Computed values

Within DD-PBE0 on HSE06 geometries, a vacancy–vacancy defect pair (v_Al–v_O) in theta-alumina (q = 0, S = 1/2, Al site (4 O neighbors, d_avg = 1.77 Å) and O site (3 Al neighbors, d_avg = 1.83 Å), near-Cs symmetry) is found to have a summed spin population Σρ(Al) of -0.01 electrons and a summed spin population Σρ(O) of 1.01 electrons.